Simulation summary

gas-phase dissociation (CH2SiH2)3 → C3H11Si3 (SMILES [CH]1[SiH2]C[SiH2]C[SiH2]1) + H, parent molecule: 1,3,5-trisilacyclohexane by CCSD(T)//ωB97X-D3(BJ) (remark: not checked against measurements) → dissociation energy at 0 K 4.20 eV
o-HfO2 in Pca2_1, orthorhombic, B_i diffusion, path: the lowest for long-range travel along one line, charge -1 by DFT-HSE06 (remark: a rival form or path lies close; not checked against measurements) → volume of migration, defined as +∂Em/∂p 4.5 Å3, biaxial strain sensitivity of the activation energy for migration, (001) plane, tension positive -27 meV/%, dE_m/dε (uniaxial stress ∥ [100], tensile ε > 0) -17 meV/%
O atom loss from gaseous GeO2 to form GeO by PBE0-D3(BJ)//ωB97X-D3(BJ) (remark: not checked against measurements) → dissociation energy at 0 K 2.92 eV
aqueous equilibrium [MoO3(OH)]⁻ + C6H6O2 ⇌ [MoO2(C6H4O2)(OH)(H2O)]⁻, ligand, in any protonation state: catecholate by LC-ωPBE-D3(BJ)/SMD//B3LYP-D4 with no outer waters (remark: not checked against measurements, and ωB97M-V/SMD's mean absolute error on binding constants is 8.1 log units) → decimal logarithm of the equilibrium constant K at 25 °C -0.8
SiHBr* → SiBr* + H* on the Si/Ti-terminated C54-TiSi2(131) surface (lattice parameters a < b < c) by harmonic transition-state theory on optB88-vdW//rev-vdW-DF2 (remark: the same calculation in rev-vdW-DF2 missed its lab check on barriers; further bonds break past the saddle) → log10 of the forward rate coefficient in s⁻¹ at 200 °C 6.7, log10 of the forward rate coefficient in s⁻¹ at 300 °C 8.0, log10 of the forward rate coefficient in s⁻¹ at 400 °C 8.9
amorphous In-Ga-Zn oxide (In:Ga:Zn = 4:1:1), H atom (neighbours Zn at 1.73 Å (which has 4 O), Ga at 1.74 Å (4 O); nearest O at 2.52 and 2.57 Å) at an O vacancy holding one H (charge -1; as H on metal; the missing O was bonded to 2 In, 1 Ga and 1 Zn; nearest metals Zn at 1.8 Å, In at 1.8 Å, Zn at 2.5 Å, In at 2.7 Å and In at 3.5 Å) by LAK on r²SCAN geometries (remark: such values missed their lab check, which had only other elements; a learned potential made the glass; it may ionize in a larger cell; metals trap two of the electrons, and in HSE06 such forms are almost never as stable as charge +1) → C_Q (e²qQ/h) of ²H 0.053 MHz, η (EFG) 0.33
Ti(CH3NCH2)(N(CH3)2)3 adsorbed on Si-terminated TiSi(210) (axes b < c < a) by RPBE//rev-vdW-DF2 (remark: the same calculation in rev-vdW-DF2 missed its lab check) → ΔE_form (ref. Ti(s), CH4(g), NH3(g), H2(g)) 9.13 eV
bare Mo(110) surface, HfCl4 adsorbed on a full inhibitor layer of acetylacetone (enol) (bound by Hacac → C5H7O2* + ½ H2; 3.3 per nm²), less one molecule per cell,, 1.54 nm² of surface per supercell by transition-state theory on r²SCAN+rVV10 (remark: not checked against measurements; with estimated vibrations) → Arrhenius Ea for molecular desorption at 250 °C 1.43 eV, log10(A_des / s⁻¹) for molecular desorption at 250 °C 17.1, log10 of the rate coefficient for molecular desorption in s⁻¹ at 150 °C 0.0, log10 of the rate coefficient for molecular desorption in s⁻¹ at 250 °C 3.3, log10 of the rate coefficient for molecular desorption in s⁻¹ at 350 °C 5.5
the gas-phase reaction Hf(NEt2)(OMe)3 → Hf(NHEt)(OMe)3 + C2H4 by transition-state theory on PBE0-D3(BJ) (remark: not checked against measurements) → log10 of the high-pressure-limit rate constant in s⁻¹ at 200 °C -16.9, log10 of the high-pressure-limit rate constant in s⁻¹ at 300 °C -11.6, log10 of the high-pressure-limit rate constant in s⁻¹ at 400 °C -7.9
alpha-quartz SiO2 in P3_221, trigonal, point defect Sc_Si, charge +1, spin 1, about C1 symmetry, nucleus: O with 1 Si at 1.60 Å and 1 Sc at 1.90 Å, 2.75 Å from the atom with the most spin by DFT-HSE06 (remark: a lower, rearranged state exists) → spin-up minus spin-down p occupation in the atom's PAW sphere 0.030 electrons
SiH4 on (2×2)-reconstructed GaAs(100) with one H per surface As dimer, undissociated, 0.78 molecules/nm² by rev-vdW-DF2//r²SCAN+rVV10 (remark: not checked against measurements) → electronic adsorption energy ΔE_ads, exothermic negative -0.23 eV
a stack of α-In2Se3 (fourfold side down), α-In2Se3 (fourfold side up) and α-In2Se3 (fourfold side down) (bottom to top) in AbBcA CbAaC BcCaB stacking, sites lettered from the bottom, anions in capitals by DFT (LDA) (remark: not checked against measurements) → valence band maximum with respect to the top-surface vacuum level -6.405 eV, E_CBM w.r.t. the vacuum above the top surface -6.066 eV
polar orthorhombic (Pca21) HfO2 with Ba on 9.38% of the cation sites and compensating vacancies on 4.69% of the O sites, stress-free, one quasi-random Hf29Ba3O61 cell, uniform polarization reversal through the tetragonal structure by DFT (LDA) (remark: not checked against measurements; a more distorted form of the stress-free polar phase is lower; the tetragonal structure is no minimum here, so the path may pass by others) → transition-state energy for polarization switching, relative to the initial polar state 56.3 meV per formula unit, relative energy of the reversed state (initial state = 0, dopants not redistributed) 51.3 meV per formula unit, spontaneous polarization Ps (half the switched charge along c) 40.2 μC/cm²
gas-phase reaction InMe3(py) → InMe3 + pyridine, py: pyridine by ωB97M-V//PBE0-D3(BJ) (remark: this method missed its lab check) → bond dissociation enthalpy (BDE) at 298 K 71.4 kJ mol⁻¹, reaction Gibbs free energy at 298 K and 1 bar 25 kJ mol⁻¹, reaction Gibbs free energy at 500 K and 1 bar -7 kJ mol⁻¹, reaction Gibbs free energy at 700 K and 1 bar -39 kJ mol⁻¹
InGaZnO4 in P2/m, monoclinic, Mg_Zn–O_i center, ordered cation arrangement, most stable geometry at each charge q by DFT-r2SCAN (remark: not checked against measurements) → lowest eigenvalue of the elastic dipole tensor in charge state -2, with the Fermi level at the VBM (positive for lattice expansion) -2.9 eV, elastic dipole tensor, middle principal component, q = -2, EF at VBM, positive if the defect expands the lattice 9.6 eV, largest principal value of the elastic dipole tensor in charge state -2 with the Fermi level at the VBM (positive for lattice expansion) 14.5 eV
Cl on O's site in amorphous In-Ga-Zn oxide (In:Ga:Zn = 2:1:1), at an O site originally bonded to Ga at 1.84 Å, Zn at 1.86 Å, In at 2.14 Å by DD-PBE0 (remark: a learned potential made the glass; not checked against measurements; one site in one model; includes a lasting rearrangement of the glass) → transition level ε(1+/1-) measured down from the CBM -0.42 eV
the aqueous cleavage of the Si-O bond of Si(OH)-O at a corner of the prism Si6O9, on the edge between its two triangles, whose other corners bear H (a cluster model of SiO2) by OH⁻, 3 further explicit waters, etchant at 1 mol/L, associative path by r²SCAN-D4/SMD//B3LYP-D4 (remark: this method missed its lab check) → complexation free energy at 25 °C (reactant complex minus separated reactants) -31.3 kJ mol⁻¹, relative Gibbs energy of TS1 (Si-O bond forming and H transfer, 25 °C, separated reactants taken as zero) 34.2 kJ mol⁻¹, Gibbs free energy of the intermediate (adduct) relative to the separated reactants at 25 °C -10.3 kJ mol⁻¹, ΔG‡(TS2) with respect to the separated reactants for Si–O bond scission at 25 °C 23.3 kJ mol⁻¹, free energy of the product complex with respect to the isolated reactants at 25 °C -42.3 kJ mol⁻¹
Al substituting for Zr paired with an O vacancy at the 180° domain wall on (100) in polar orthorhombic (Pca2₁) ZrO2, with the tetragonal pattern reversed and the polar layers in register, charge +1, defect at (0, 0, 0) and (0.25, -0.25, 0.25) of the non-polar parent's cell, 3-fold O site, one defect per 51 Å² of wall by r²SCAN+rVV10 (remark: the defect changes its form as the wall passes) → shortest aluminum bond at the most stable domain-wall position 1.83 Å, Al Bader charge at the energetically favoured wall site 2.59 e, d_min(Al) in the preferred domain 1.81 Å, Bader charge on Al in the energetically favored domain 2.59 e
bare monoclinic ZrO2(-111), C atom (bonded to 3 H and C; one of 2 alike) of intact adsorbed Ru(EtCp)2, coverage 0.75 per nm² by PBEsol ΔSCF on r²SCAN+rVV10 geometries (remark: its lab check passed, but had no case like this) → C 1s XPS peak position on a binding-energy scale zeroed at the adsorbate-free surface's vacuum level and calibrated with one measured line 289.99 eV
a-InGaZnO (In:Ga:Zn = 2:2:1), Ga atom (bonded to 4 O at 1.83 to 1.86 Å), pristine, quenched model 1 by r²SCAN with semicore states (remark: such values missed their lab check; a learned potential made the glass) → ⁷¹Ga quadrupolar coupling constant C_Q -15.2 MHz
beta-Si3N4 (0001) (clean surface), surface Si atom (bonded to 3 N, and to N of the adsorbate; 0.3 Å below the adsorbate-free surface's top heavy atom) beside intact adsorbed NH3, adsorbed at a surface density of 0.67 × 10¹⁴ per cm² by r²SCAN ΔSCF on r²SCAN+rVV10 geometries (remark: its lab check passed, but had no case like this; the surface is metastable, as it has a lower form) → Si 2p3/2 XPS peak position on a binding-energy scale zeroed at the adsorbate-free surface's vacuum level and calibrated with one measured line 106.93 eV, Si 2p3/2 BE shift from the substrate signal 0.12 eV, initial-state component of the Si 2p3/2 binding energy shift with respect to the substrate line -0.02 eV, Si 2p3/2 final-state shift vs. the substrate line 0.14 eV
aqueous cleavage of the Si-Si bond of SiH2(OH)-SiH2BH3⁻ (a cluster model of boron-doped silicon) by water, 3 additional explicit water molecules, pure water, direct pathway without an adduct by ωB97M-V/C-PCM//B3LYP-D4 (remark: this method missed its lab check; the change with temperature is unreliable) → log10 of the Eyring rate constant per bond (s⁻¹) in pure water at 80 °C -15.9, log10 of the Eyring rate constant per bond (s⁻¹) in pure water at 160 °C -12.4
zb-Al0.67Sc0.33N:Lu with Lu on 4.17% of cation sites, σ = 0, single SQS configuration, Al30Sc16Lu2N48 by DFT (LDA) (remark: not checked against measurements) → energy relative to the wurtzite-type (B4) structure 121.5 meV per formula unit
amorphous In-Ga-Zn oxide (In:Ga:Zn = 5:1:3), O atom (neighbours Zn at 1.91 Å (which has 4 O), Zn at 2.00 Å (4 O), Zn at 2.03 Å (5 O), In at 2.12 Å (5 O)), defect-free, quenched sample 1, 1 eV broadening, energy scale calibrated to ZnO's measured peak by LAK with a full core hole on r²SCAN geometries (remark: not checked against measurements; a learned potential made the glass) → maximum cross-section σ_max of the 1st of 2 O K-edge absorption peaks 1.00 Mb, X-ray absorption cross-section σ at the 2nd of 2 O K-edge peaks 0.49 Mb
a-InGaZnO (In:Ga:Zn = 1:1:2), O atom (bonded to 1 In and 2 Ga; 3.28 Å from the defect) at an O vacancy (charge +2; the missing O was bonded to 1 In, 1 Ga and 2 Zn; nearest metals Zn at 2.4 Å, In at 2.5 Å, Zn at 2.7 Å, Zn at 2.9 Å and Ga at 3.0 Å) by HSE06 on r²SCAN geometries (remark: such values missed their lab check; a learned potential made the glass; includes a lasting rearrangement of the glass) → NQCC C_Q for ¹⁷O 5.38 MHz
silicon (100) surface, 2×1 dimer reconstruction, with one hydrogen atom on each dimer atom, reaction Si-H* + HfCp2Me2 → Si-Hf(C5H5)2Me* + CH4 (HfCp2Me2 = bis(cyclopentadienyl)dimethylhafnium), 1.18 nm² of surface per supercell by rev-vdW-DF2//r²SCAN+rVV10 (remark: not checked against measurements) → E(adsorbed products) − E(separated reactants) -1.21 eV, net reaction energy with reactants and products at infinite separation -1.02 eV, by-product desorption energy 0.19 eV
beta-Ga2O3 in C2/m, monoclinic, point defect Fe_i by DFT-r2SCAN → Q_Bader(Fe), q = +5 2.01 e, Q_Bader(Fe), q = +4 1.85 e, Q_Bader(Fe), q = +3 1.82 e, Q_Bader(Fe), q = +2 1.32 e, Q_Bader(Fe), q = +1 0.83 e
gaseous IrCl4⁻, triplet, anion of: iridium tetrachloride by r²SCAN-D4//ωB97X-D3(BJ) (remark: the singlet is spin-contaminated, so the true gap is probably about twice this) → electronic energy difference (singlet minus triplet) 0.23 eV
gaseous Co(CO)2(NO), name: dicarbonyl(nitrosyl)cobalt by ωB97M-V without VV10//ωB97X-D3(BJ) (remark: not checked against measurements; spin-contaminated) → orientationally averaged static electronic polarizability 11.7 Å3
reaction HMe-amd* → Me-amd* + H* on Sc/Si-terminated ScSi(010) (axes c < a < b), HMe-amd: N,N'-dimethylacetamidine, Me-amd: N,N'-dimethylacetamidinate by r²SCAN+rVV10//rev-vdW-DF2 (remark: not checked against measurements; the program warned about an electronic state) → energy change of the surface reaction, each species adsorbed on its own -1.36 eV
LiPtGa2 in Fm-3m, cubic, crystal structure from r2SCAN by DFT-PBEsol → vF (Fermi-surface average) 11.5 ×10⁵ m/s
Hf_W-V_S defect pair in a free-standing 2H-WS2 monolayer by dielectric-dependent range-separated hybrid r²SCAN → preferred charge state when the Fermi level lies at the middle of the band gap -1 e, highest accessible stable charge state q 1 e, minimum stable charge state -2 e